Computed values

| Formula | System | Functional | Remark | Result |
|---|---|---|---|---|
| interstitial H near the interface of amorphous HfO2 on amorphous In3GaZn2O8 | 1.7 Å into the amorphous HfO2 from interface 1, bonded to 1 O at charge +1, bonded to 1 In + 1 Zn at charge -1 | r2SCAN | one site in one model; shallow levels aren't counted | stable charge across the gap of amorphous In3GaZn2O8 1 e |
| the gas-phase ion-pair formation e⁻ + Rh(PF3)3 → Rh(PF3)2⁺ + PF3⁻ + e⁻ | - | ωB97M-V//ωB97X-D3(BJ) | not checked against measurements | thermochemical threshold energy at 0 K 9.14 eV |
| NO adsorbed on the clean NiAl(110) surface | non-dissociative adsorption, θ = 1.08 nm⁻² | r2SCAN+rVV10 | - | shortest bond from adsorbate N to surface Al 1.93 Å; shortest bond from adsorbate N to surface Ni 1.88 Å; shortest bond from adsorbate O to surface Al 1.84 Å; largest change in N-O bond length on adsorption 0.277 Å |
| anatase cell of 8 TiO$_{2}$ units with 1 Ba and 2 Ta occupying Ti positions | lowest in energy of the arrangements tried, relaxed to σ$_{ij}$ = 0, P2 space group, ideal anatase frame with a ≤ b, one domain, fixed-strain response at 0 K | r2SCAN+rVV10 with PBEsol's Born charges and ε∞ | this method missed its lab check | permittivity between fields of ±1 MV/cm (along b) 35.5; polarization induced by 1 MV/cm (along b, in the stiffer sense) 2.81 μC/cm²; energy density stored at 1 MV/cm (along b, in the stiffer sense) 1.37 J/cm³; polarization induced by 1 MV/cm (along b, in the softer sense) 3.31 μC/cm²; energy density stored at 1 MV/cm (along b, in the softer sense) 1.70 J/cm³ |
| fluorinated anatase TiO2(001), with 4.7 terminal F per nm² | surface Ti atom (bonded to F and 4 O; 1.4 Å below the surface's top heavy atom; one of 6 alike) | r2SCAN on r2SCAN+rVV10 geometries | the real surface's full reconstruction is left out | Bader charge of Ti (ground state) 2.32 e; Bader charge of Ti (with the core hole, counting its charge) 2.13 e |
| Si (Fd-3m) with As on 3.12% of the Si sites (1.5×10²¹ cm⁻³) | periodic array of neutral dopants, at the undoped r2SCAN lattice, no spin-orbit coupling | LAK on r2SCAN geometries | the same calculation in HSE06 missed its lab check | Fermi level above the valence band edge 1.460 eV; optical effective mass of the electrons 0.394 m_e; unscreened plasma energy 2.33 eV |
| adsorbed SiC on Si-terminated NbSi$_{2}$(10$\bar{1}$2) | - | RPBE//rev-vdW-DF2 | the same calculation in rev-vdW-DF2 missed its lab check | formation energy (against CH4(g), SiH4(g) and H2(g)) 1.17 eV |
| half-cell reaction [WO(OH)₂(H₂O)₃]⁺ + H⁺ + e⁻ → [W(OH)₃(H₂O)₃]⁺ in water | - | PBE0-D3(BJ)/SMD//B3LYP-D4 with 12 explicit outer waters | the method's mean absolute error on like measurements is 0.19 V | standard reduction potential vs SHE -0.77 V |
| the reaction Rh(CH2CHCH2)* → Rh* + CH2CHCH2* on Si-terminated MnP-type RhSi(011) (axes b < a < c) | - | harmonic transition-state theory on optB88-vdW//rev-vdW-DF2 | the same calculation in rev-vdW-DF2 missed its lab check on barriers; no saddle was found on the path | log10 of the forward rate constant in s⁻¹ (200 °C) 2.4; log10 of the forward rate constant in s⁻¹ (300 °C) 4.2; log10 of the forward rate constant in s⁻¹ (400 °C) 5.5; log10 of the backward rate constant in s⁻¹ (300 °C, per site at unit coverages) 10.5 |
| amorphous InGaZnO4 of low density (5.24 g/cm³) | O atom (bonded to 1 Ga and 2 Zn; 2.76 Å from the defect) at an O vacancy (charge +2; the missing O was bonded to 1 In and 3 Zn; nearest metals In at 2.2 Å, Zn at 2.3 Å, Zn at 2.4 Å, Zn at 2.5 Å and Ga at 3.6 Å) | r2SCAN | not checked against measurements; a learned potential made the glass; includes a lasting rearrangement of the glass; without the cell's charged background, about 0.2 eV higher per unit of positive charge; with the core hole its sign may differ | initial-state O 1s binding-energy shift (relative to its element's mean in the defect-free film) 0.39 eV; initial-state O 1s binding-energy shift (relative to the same atom without the defect) 0.55 eV |
| a Si dangling bond (backed by three Si) near the interface of La-doped HfO2/SiO2 on Si(001) | 0.7 Å into the Si from interface 1, the upper (001) face of Si against SiO2 | HSE06 | one site in one model | net spin moment (charge state 0) 1 μB; length of the Si atom's shortest bond, to Si (charge state 0) 2.319 Å; intrinsic atomic orbital (IAO) charge of the Si atom (charge state 0) -0.04 e; largest Hirshfeld spin of one atom, on Si (charge state 0) 0.55 μB |
| N vacancy with added S near the Si$_{3}$N$_{4}$/Si(001) interface | 0.1 angstroms inside the silicon from interface 1 | TASK | one site in one model; the same calculation in HSE06 missed its lab check | transition level above valence band of Si (+1/0) 0.99 eV |
| thermal ALD of Ni2Si on Ni-terminated δ-Ni2Si(100) (axes b < a < c) from NiCp(NO), then Si3H8 | doses: 10 Pa for 2 s then 100 Pa for 10 s, with 5 s purges | a mean-field microkinetic model on optB88-vdW//rev-vdW-DF2 (worse than guessing on published processes) | this model missed its lab check; the precursor already loosens a ligand as it lands; the model has no sink for the precursor's carbon, so any that stays limits growth; saturation is unsure, as dense layers rebuild the surface; self-limited growth, off the film's composition, with solid Si3N4 favoured | net Ni growth per cycle (100 °C) 1.6 atoms/nm²; net Si growth per cycle (100 °C) 3.2 atoms/nm² |
| m-HfO$_{2}$ ($\bar{1}$11) slab in vacuum (P21/c, 6 cation layers) | bare, doped with 1 La for Hf and 1 interstitial H per 44 Å² cell, dopants in the outermost cation layer | PBEsol on r2SCAN+rVV10 geometries | the same calculation in r2SCAN+rVV10 missed its lab check | segregation energy from the film's middle (negative if favorable) -2.661 eV per La |
| Mo(110) slab with a p(2×1) array of O adatoms in threefold-coordinated hollows (½ monolayer) | C atom (in C2H5O; bonded to 3 H and C) of reacted Si(OEt)4 (split into C6H15O3Si (on Mo and O) and C2H5O (on Mo)), surface coverage 0.89 nm⁻² | r2SCAN on r2SCAN+rVV10 geometries | other products may be lower | Bader charge of C (ground state) 0.00 e; Bader charge of C (with the core hole, counting its charge) -1.16 e; adsorbate's gain of Bader electrons with the core hole (which overstates the charge transfer) 0.34 |
| α-cristobalite SiO$_{2}$(101) slab with single (Q3) silanols at a coverage of 4.9 nm⁻² | surface O atom (bonded to Si, and to Hf of the adsorbate; 0.3 Å below the adsorbate-free surface's top heavy atom) beside the adsorbed product of the step O-Hf(NEtMe)3* + tBuOH → O-Hf(NEtMe)2(OtBu)* + HNEtMe (earlier: Hf(NEtMe)4 binds at O-H and loses NEtMe as HNEtMe), surface coverage 0.61 nm⁻² | r2SCAN ΔSCF on r2SCAN+rVV10 geometries | its lab check passed, but had no case like this; the product may have lower forms | core-level O 1s binding energy (from the vacuum level of the adsorbate-free surface, calibrated to one measured line) 536.38 eV; core-level O 1s binding-energy shift (relative to the substrate's own line) -1.59 eV; initial-state part of the O 1s shift (relative to the substrate's own line) -0.91 eV; final-state (screening) part of the O 1s shift (relative to the substrate's own line) -0.68 eV |